First-principles data

Crystal; Space group; Theory; Result
TaNi4Al5; P4/mmm; r²SCAN; "average QTAIM atomic volume of Ta 19.7 Å3; average QTAIM atomic volume of Ni 18.0 Å3; average QTAIM atomic volume of Al 7.0 Å3"
Pd6Cu2Al; Fmmm; r²SCAN; "average QTAIM atomic volume of Pd 16.4 Å3; average QTAIM atomic volume of Cu 10.8 Å3; average QTAIM atomic volume of Al 5.6 Å3"
Y2CuAuAl6; P4mm; r²SCAN; "average QTAIM atomic volume of Y 16.6 Å3; average QTAIM atomic volume of Cu 27.0 Å3; average QTAIM atomic volume of Au 35.7 Å3; average QTAIM atomic volume of Al 15.3 Å3"
NbNiGa; F-43m; r²SCAN; "average QTAIM atomic volume of Nb 14.9 Å3; average QTAIM atomic volume of Ni 15.5 Å3; average QTAIM atomic volume of Ga 16.2 Å3"
C11H12NO5P; P21; r2SCAN+rVV10; "average QTAIM atomic volume of C 8.3 Å3; average QTAIM atomic volume of H 6.2 Å3; average QTAIM atomic volume of P 14.4 Å3; average QTAIM atomic volume of O 15.3 Å3; average QTAIM atomic volume of N 15.3 Å3"
CaVNiP2; I-4m2; r²SCAN; "average QTAIM atomic volume of Ca 13.7 Å3; average QTAIM atomic volume of V 10.4 Å3; average QTAIM atomic volume of Ni 13.1 Å3; average QTAIM atomic volume of P 22.8 Å3"
CuRu3O12; R3c; r2SCAN+U; "average QTAIM atomic volume of Cu 9.2 Å3; average QTAIM atomic volume of Ru 11.7 Å3; average QTAIM atomic volume of O 17.4 Å3"
Sc2In2S; R-3m; r²SCAN; "average QTAIM atomic volume of Sc 12.2 Å3; average QTAIM atomic volume of In 32.4 Å3; average QTAIM atomic volume of S 23.7 Å3"
V2Rh6Pt; C2/m; r²SCAN; "average QTAIM atomic volume of V 9.2 Å3; average QTAIM atomic volume of Rh 14.7 Å3; average QTAIM atomic volume of Pt 16.8 Å3"
GaNb2Te4; C2/m; r2SCAN+rVV10; "average QTAIM atomic volume of Ga 20.9 Å3; average QTAIM atomic volume of Nb 15.8 Å3; average QTAIM atomic volume of Te 32.7 Å3"
VS2; R3m; r2SCAN+rVV10; "average QTAIM atomic volume of V 8.8 Å3; average QTAIM atomic volume of S 22.1 Å3"
CrMnFeGa; F-43m; r²SCAN; "average QTAIM atomic volume of Cr 11.8 Å3; average QTAIM atomic volume of Mn 12.0 Å3; average QTAIM atomic volume of Fe 13.3 Å3; average QTAIM atomic volume of Ga 14.2 Å3"
TlAg2RuCl8; P2/m; r2SCAN+rVV10; "average QTAIM atomic volume of Tl 19.7 Å3; average QTAIM atomic volume of Ag 18.6 Å3; average QTAIM atomic volume of Ru 13.3 Å3; average QTAIM atomic volume of Cl 26.5 Å3"
CoPt2S4; Imma; r²SCAN; "average QTAIM atomic volume of Co 9.3 Å3; average QTAIM atomic volume of Pt 18.8 Å3; average QTAIM atomic volume of S 17.4 Å3"
ordered W0.25Mo0.75SeS; P3m1; r2SCAN+rVV10; "average QTAIM atomic volume of W 13.1 Å3; average QTAIM atomic volume of Mo 13.2 Å3; average QTAIM atomic volume of Se 23.3 Å3; average QTAIM atomic volume of S 21.5 Å3"
Ag4AlF7; C2/m; r²SCAN; "average QTAIM atomic volume of Ag 18.8 Å3; average QTAIM atomic volume of Al 3.0 Å3; average QTAIM atomic volume of F 12.7 Å3"
YZrFe6B4; Pmmm; r²SCAN; "average QTAIM atomic volume of Y 13.1 Å3; average QTAIM atomic volume of Zr 12.8 Å3; average QTAIM atomic volume of Fe 11.4 Å3; average QTAIM atomic volume of B 9.7 Å3"
Ti3NbIn2; P-3m1; r²SCAN; "average QTAIM atomic volume of Ti 12.7 Å3; average QTAIM atomic volume of Nb 22.4 Å3; average QTAIM atomic volume of In 24.7 Å3"
Y3Ru2Ge; P4/mmm; r²SCAN; "average QTAIM atomic volume of Y 14.9 Å3; average QTAIM atomic volume of Ru 26.0 Å3; average QTAIM atomic volume of Ge 26.6 Å3"
VMo4; C2/m; r²SCAN; "average QTAIM atomic volume of V 11.1 Å3; average QTAIM atomic volume of Mo 16.2 Å3"
Sr2Se3; C2/c; r2SCAN+rVV10; "average QTAIM atomic volume of Sr 19.4 Å3; average QTAIM atomic volume of Se 34.0 Å3"
Y3CuSiS7; P63; r²SCAN; "average QTAIM atomic volume of Y 14.5 Å3; average QTAIM atomic volume of Cu 12.7 Å3; average QTAIM atomic volume of Si 5.3 Å3; average QTAIM atomic volume of S 25.7 Å3"
Ra5TeS4; C2/m; r2SCAN+rVV10; "average QTAIM atomic volume of Ra 33.0 Å3; average QTAIM atomic volume of Te 53.1 Å3; average QTAIM atomic volume of S 39.9 Å3"
Hf2TiCu2Zn5; P4/mbm; r²SCAN; "average QTAIM atomic volume of Hf 15.4 Å3; average QTAIM atomic volume of Ti 12.5 Å3; average QTAIM atomic volume of Cu 14.4 Å3; average QTAIM atomic volume of Zn 16.0 Å3"
V4BC2; Cmcm; r²SCAN; "average QTAIM atomic volume of V 8.8 Å3; average QTAIM atomic volume of B 12.5 Å3; average QTAIM atomic volume of C 10.4 Å3"
C36H34N4O4; P-1; r2SCAN+rVV10; "average QTAIM atomic volume of C 9.9 Å3; average QTAIM atomic volume of H 6.2 Å3; average QTAIM atomic volume of O 14.6 Å3; average QTAIM atomic volume of N 13.5 Å3"
SrMg2PtSn; I4mm; r²SCAN; "average QTAIM atomic volume of Sr 20.6 Å3; average QTAIM atomic volume of Mg 7.7 Å3; average QTAIM atomic volume of Pt 43.8 Å3; average QTAIM atomic volume of Sn 44.1 Å3"
MgPd4Sb2; P4/mmm; r²SCAN; "average QTAIM atomic volume of Mg 5.4 Å3; average QTAIM atomic volume of Pd 20.3 Å3; average QTAIM atomic volume of Sb 20.4 Å3"
C10H7Cl2NO; P-1; r2SCAN+rVV10; "average QTAIM atomic volume of C 9.2 Å3; average QTAIM atomic volume of H 6.3 Å3; average QTAIM atomic volume of O 13.8 Å3; average QTAIM atomic volume of N 15.1 Å3; average QTAIM atomic volume of Cl 29.4 Å3"
albite (NaAlSi3O8); -; r²SCAN; "average QTAIM atomic volume of Na 9.3 Å3; average QTAIM atomic volume of Al 3.5 Å3; average QTAIM atomic volume of Si 2.7 Å3; average QTAIM atomic volume of O 18.1 Å3"
TaAl2; Pnma; r²SCAN; "average QTAIM atomic volume of Ta 22.0 Å3; average QTAIM atomic volume of Al 13.0 Å3"
RbAuNpTe3; Cmcm; r2SCAN+rVV10; "average QTAIM atomic volume of Rb 28.1 Å3; average QTAIM atomic volume of Au 26.1 Å3; average QTAIM atomic volume of Np 21.7 Å3; average QTAIM atomic volume of Te 41.0 Å3"